Calculated properties

* KAg2NbS4 [I-42m]: SCAN calculated lowest direct bandgap 1.116 eV
* GeSiO4 [F-43m]: B3LYP calculated lowest direct bandgap 6.258 eV
* Mg4CBr4 [I4/mmm], at 1.5 GPa: PBE+D3 calculated lowest direct bandgap 1.128 eV
* Sn2Ge2SeSTe2 [Pm], +3% biaxial strain in the (001) plane: HSEsol (remark: doubtful: the step to a band edge, which was taken from another method's bands, may not hold here) calculated lowest direct bandgap 0.671 eV